| Compound | Case | Theory | Remark | Result |
|---|---|---|---|---|
| HCOOH(ads) → COOH(ads) + H(ads) on MeCp-covered Rh(211) (1.7 MeCp/nm²) | 1.78 nm² surface supercell | harmonic transition-state theory on rev-vdW-DF2 | this method missed its lab check on clean surfaces' barriers; the layer has a lower arrangement that the search missed; any barrier to entering the layer is left out; no saddle, as the path falls straight to the products | log10 of the reaction probability per collision from the gas (300 °C, if the layer doesn't block it) 0.0 |
| W(110) with 3.5 Br/nm² on the terrace | etch step *WBr4 + *Br → WBr5(g) (the W is an adatom, and takes Br from the terrace), surface unit cell of 1.13 nm² | r2SCAN+rVV10 | not checked against measurements; other bonds change too | reaction energy (to the adsorbed products, before desorption) 0.79 eV |
| gaseous Sn(OH)3 | name: trihydroxotin | binary-encounter-Bethe (BEB) theory on G0W0 levels//ωB97X-D3(BJ) | this method missed its lab check | peak total electron-impact ionization cross section 9.86 Å² |
| the aqueous cleavage of the Si-N bond of Si(OPO(OH)2)(OH)2-NHSiH3 (a cluster model of nitride in phosphoric acid) by F⁻ with NH4⁺ | 3 further explicit waters, etchant at 1 mol/L, its parts already together, associative path | r2SCAN-D4/SMD//B3LYP-D4 | this method missed its lab check | Gibbs energy of the reactant complex relative to the separated reactants (25 °C) -36.4 kJ/mol; Gibbs energy of the first transition state relative to the separated reactants (Si-F forms, 25 °C) -2.8 kJ/mol; Gibbs energy of the intermediate relative to the separated reactants (adduct, 25 °C) -55.4 kJ/mol; Gibbs energy of the second transition state relative to the separated reactants (Si-N breaks, 25 °C) -50.8 kJ/mol; Gibbs energy of the product complex relative to the separated reactants (25 °C) -71.6 kJ/mol |
| In_Al defect near the interface between amorphous Al<sub>2</sub>O<sub>3</sub> and the amorphous InGaZnO<sub>4</sub> beneath it | 2.0 Å from interface 2 in a-Al<sub>2</sub>O<sub>3</sub>, coordinated by 4 O | HISS | one site in one model; shallow levels aren't counted | stable charge across the gap of amorphous InGaZnO4 0.00 e |
| Ge-N bond breaking by aqueous H<sub>3</sub>PO<sub>4</sub> etchant on surface-oxidized Ge nitride (surface cluster model GeF<sub>3</sub>-NH<sub>2</sub>) | plus 3 explicit H2O, etchant conc. 1 M, proceeding associatively | r2SCAN-D4/SMD//B3LYP-D4 | this method missed its lab check; the change with temperature is unreliable | log10 of the Eyring rate per bond in s⁻¹ (80 °C, 1 mol/L of etchant) -0.5; log10 of the Eyring rate per bond in s⁻¹ (160 °C, 1 mol/L of etchant) 2.0 |
| gas-phase abstraction Mo((CH3)3CN)2Cl2 + CH3 → Mo(CH3C(CH2)(CH3)N)((CH3)3CN)Cl2 + CH4 | - | ωB97M-V//ωB97X-D3(BJ) | this method missed its lab check on transition metals' reaction enthalpies; a species has a lower, rearranged form | reaction enthalpy at 298 K -10.1 kJ/mol; Gibbs energy of reaction at 100 °C and 1 bar -11.8 kJ/mol; Gibbs energy of reaction at 200 °C and 1 bar -12.1 kJ/mol; Gibbs energy of reaction at 300 °C and 1 bar -12.5 kJ/mol; Gibbs energy of reaction at 400 °C and 1 bar -12.8 kJ/mol |
| free-standing Hf<sub>0.5</sub>Zr<sub>0.5</sub>O<sub>2</sub> slab (parent phase: monoclinic P21/c, orientation: (001), cation layers: 6) | Hf and Zr in alternate planes, 2×1 cell, bare, doped with 1 N for O and 1 F for O per 53 Å² cell, dopants in the outermost cation layer at the face with the lower vacuum level before doping | one-shot HSE06 on r2SCAN+rVV10 orbitals and geometries | not checked against measurements | solution energy (taking up HF and NH3 and giving off H2O) 0.769 eV per N |